| crystal | case | functional | remark | EB(Ru 3d5/2) (EF = 0, calibrated to one experimental line) [eV] | Ru 3d5/2 relative binding energy (substrate line set to zero) [eV] |
|---|---|---|---|---|---|
| clean (0001) surface of ruthenium | surface Ru atom (bonded to H and 9 Ru, and to C of the adsorbate; level with the adsorbate-free surface's top heavy atom; one of 2 alike) beside the adsorbed product of the step Et* → CH2=CH2* + H* (earlier: Et is adsorbed alone), 0.99 nm⁻² coverage | PBEsol ΔSCF on r²SCAN+rVV10 geometries | the product may have lower forms | 279.80 | -0.20 |